At the DFT-r2SCAN level, NbAlCa₂O₆ in R3̄, rhombohedral shows an enthalpy of formation of -3.28 eV per atom.

At the DFT-HSE06 level, SbAsO₃ in R3m, rhombohedral shows a calculated band gap of 4.41 eV.

At the r2SCAN+rVV10 level, NaSnCl3 in Pnma shows an enthalpy of formation of -1.59 eV per atom.

At the r2SCAN+rVV10 level, SnTl₄S₃ in I4cm, tetragonal shows a max(m_e*, m_h*) over all directions of 0.69 m₀.

At the r2SCAN+U level, Co₃CuO₄ in C2/m, monoclinic shows a magnetic moment of 0.25 μB/atom.

According to r2SCAN+rVV10, ordered Rb₀.₅K₀.₅I in Fm3̄m, cubic has a cell volume per atom of 40.0 Å³/atom.

At the r2SCAN+rVV10 level, Li2HfBr6 in C2/m shows an enthalpy of formation of -1.64 eV per atom.

At the DFT-r2SCAN level, thortveitite-type Ca₂As₂O₇ shows a crystal density of 3.59 g/cm³ and a cohesion energy of 4.98 eV per atom.

According to DFT-r2SCAN, WAl₂O₆ in P3̄1m, trigonal has an electronic contribution to the dielectric constant from r2SCAN of 4.83.

According to r2SCAN+rVV10, PbP₂N₄ in Cm, monoclinic has a pressure derivative of the average refractive index (dn/dP) of 1.67 10⁻³ per GPa, a maximum stress-optic coefficient of 18.03 per TPa, a maximum M_2 (longitudinal acoustic mode) of 2.30 10⁻¹⁵ s³/kg and a maximum n⁷p²/(ρv) for Brillouin scattering of 202.5 10⁻⁹ m² s/kg.

According to DFT-r2SCAN, Li₂NaSb in I4̄m2, tetragonal has a clamped-ion dielectric permittivity ε(∞) of 8.11, a frequency of the lowest Γ-point optical mode of 49 cm⁻¹, a frequency of the highest optical mode at the Γ point (LO–TO splitting included) of 357 cm⁻¹ and an average frequency of the IR-active modes of 69 cm⁻¹.

According to DFT-r2SCAN, GaPdZr in P6̄2m, hexagonal has a magnetic moment of 0.00 μB/atom.